Calculated properties

[PBEsol ΔSCF on r2SCAN+rVV10 geometries] pristine TiN(100), surface Ti atom (bonded to 5 N, and to Si of the adsorbate; 0.1 Å below the adsorbate-free surface's top heavy atom) beside intact adsorbed SiCl2, θ = 0.86 nm⁻² (remark: its lab check passed, but had no case like this): core-level Ti 2p3/2 binding-energy shift (relative to the substrate's own line) = -0.16 eV